{"formula": "Ti4NiAg", "sg": "P4/mmm, tetragonal", "case": "+1% (110) biaxial strain", "xc": "HSEsol", "density of states within about 0.2 eV of the Fermi energy [states/eV per atom]": 0.494, "E(ε) − E(0) [meV per atom]": 1.694, "mean in-plane stress (negative in compression) [GPa]": 1.670}
{"formula": "CoSb3Se3S5", "sg": "Cm", "xc": "LDA", "remark": "doubtful: it includes the strain energy of another functional's geometry", "E_form [eV/atom]": -0.30}